Calculated properties

[CCSD(T)//ωB97X-D3(BJ)] removal of OH from gaseous Te(OH)2 to leave Te(OH) (remark: not checked against measurements): bond dissociation energy at 0 K = 2.90 eV
[r2SCAN-D4//ωB97X-D3(BJ)] VOBr → VO + Br (gas phase) (remark: not checked against measurements): bond dissociation energy at 0 K = 3.68 eV